1. Pd₃Ga₇ in Im3̄m: vdW-DF-C09 (remark: doubtful: it includes the strain energy of another functional's geometry) formation energy per atom -0.43 eV/atom